## vacancy of Sn beside a vacancy of S in free-standing monolayer 1T-SnS2
rev-vdW-DF2 results
remark: depends on the cell's size; not checked against measurements
pair binding energy (isolated defects minus complex) for neutral defects: 1.61 eV

## Al₅Mo (space group R3̄c), Al–Mo vacancy pair
r2SCAN results
remark: not checked against measurements; uses lower magnetic states in which it wasn't relaxed
pair binding energy (isolated defects minus complex) for Al vacancy and Mo vacancy: 0.11 eV

## Mo-site Nb paired with a neighbouring Te vacancy in free-standing ML 2H-MoTe₂
r2SCAN+rVV10 results
remark: not checked against measurements
pair binding energy (isolated defects minus complex) for neutral defects: 0.16 eV

## Al3Ni (space group Pnma), Ni on Al's site paired with one Al vacancy
r2SCAN results
remark: not checked against measurements; its lowest form is Ni vacancy plus 2 × Ni on Al's site
pair binding energy (isolated defects minus complex) for Ni vacancy and 2 × Ni on Al's site: 0.89 eV

## Mo-site Ta paired with a neighbouring S vacancy in free-standing ML 2H-MoS₂
rev-vdW-DF2 results
remark: not checked against measurements
pair binding energy (isolated defects minus complex) for neutral defects: 0.08 eV

## H-adatom-decorated vanadium-on-Mo defect in unsupported monolayer MoSe₂ (2H phase)
r2SCAN+rVV10 results
remark: the same atoms are lower as another defect; not checked against measurements
pair binding energy (isolated defects minus complex) for neutral defects: 1.23 eV

## Ni₅Al₃ (space group Cmmm), Al_Ni-V_Ni pair, with b the longer of the a and b axes
RPBE results
remark: not checked against measurements
pair binding energy (isolated defects minus complex) for Ni vacancy and Al on Ni's site: 0.05 eV

## P_Se–V_Se complex with the vacancy across the layer in free-standing monolayer 2H-WSe₂
rev-vdW-DF2 results
remark: not checked against measurements
pair binding energy (isolated defects minus complex) for neutral defects: 0.11 eV

## zirconium trialuminide (Al₃Zr) (space group I4/mmm), Al–Zr vacancy pair, ZrAl3 prototype, tI16
RPBE results
remark: not checked against measurements
pair binding energy (isolated defects minus complex) for Al vacancy and Zr vacancy: 0.10 eV

## Cu₃Al (space group Pmmn), vacancy on the Al sublattice, with b the longer of the a and b axes
r2SCAN results
remark: not checked against measurements; its lowest form is Cu vacancy plus Cu on Al's site
pair binding energy (isolated defects minus complex) for Cu vacancy and Cu on Al's site: 0.01 eV

## Pd₂Al₃ (space group P3̄m1), Pd–Al vacancy pair
PBEsol results
remark: not checked against measurements
pair binding energy (isolated defects minus complex) for Al vacancy and Pd vacancy: 0.22 eV

## N on S's site beside N on S's site in the same plane in free-standing monolayer 2H-WS2
r2SCAN+rVV10 results
remark: not checked against measurements
pair binding energy (isolated defects minus complex) for neutral defects: 0.25 eV

## Al₂La (space group Fd3̄m), Al–La vacancy pair
r2SCAN results
remark: not checked against measurements
pair binding energy (isolated defects minus complex) for Al vacancy and La vacancy: 0.25 eV

## iridium monosilicide (IrSi) (space group Pnma), Si_Ir-V_Ir pair
PBEsol results
remark: not checked against measurements; the perfect crystal would probably distort at 0 K; the crystal distorts easily, so it may depend on the cell; may not be converged with the cell's size
pair binding energy (isolated defects minus complex) for Ir vacancy and Si on Ir's site: 0.06 eV

## pentamolybdenum trisilicide (Mo₅Si₃) (space group I4/mcm), Mo–Si vacancy pair
PBEsol results
remark: not checked against measurements
pair binding energy (isolated defects minus complex) for Si vacancy and Mo vacancy: 0.00 eV

## vacancy of Te beside a vacancy of Te across the layer in free-standing monolayer 2H-WTe2
r2SCAN+rVV10 results
remark: not checked against measurements
pair binding energy (isolated defects minus complex) for neutral defects: 1.06 eV

## Al₃Lu (space group Pm3̄m), Al–Lu vacancy pair
r2SCAN results
remark: not checked against measurements
pair binding energy (isolated defects minus complex) for Al vacancy and Lu vacancy: -0.01 eV

## tantalum disilicide (TaSi₂) (space group P6₂22), Si_Ta-V_Ta pair
r2SCAN results
remark: not checked against measurements
pair binding energy (isolated defects minus complex) for Ta vacancy and Si on Ta's site: 0.35 eV

## free-standing monolayer h-BN hosting Si at one B site beside one missing N atom
rev-vdW-DF2 results
remark: not checked against measurements
pair binding energy (isolated defects minus complex) for neutral defects: 3.53 eV

## vacancy of S beside a vacancy of S in the same plane in free-standing monolayer WSSe (Janus 2H)
HSE06 results
remark: not checked against measurements
pair binding energy (isolated defects minus complex) for neutral defects: -0.01 eV

## osmium monosilicide (OsSi) (space group Pm3̄m), Os–Si vacancy pair
PBEsol results
remark: not checked against measurements
pair binding energy (isolated defects minus complex) for Si vacancy and Os vacancy: -0.14 eV

## lithium aluminide (LiAl) (space group Fd3̄m), vacancy on the Al sublattice
r2SCAN results
remark: not checked against measurements; its lowest form is Li vacancy plus Li on Al's site
pair binding energy (isolated defects minus complex) for Li vacancy and Li on Al's site: -0.11 eV

## Os₂Al₃ (space group I4/mmm), Os_Al-V_Al pair
RPBE results
remark: not checked against measurements; its lowest form is Os vacancy plus 2 × Os on Al's site; uses lower magnetic states in which it wasn't relaxed
pair binding energy (isolated defects minus complex) for Os vacancy and 2 × Os on Al's site: 1.53 eV

## Al3Ti (space group I4/mmm), Al-Ti divacancy, D022 structure
PBEsol results
remark: not checked against measurements
pair binding energy (isolated defects minus complex) for Al vacancy and Ti vacancy: 0.36 eV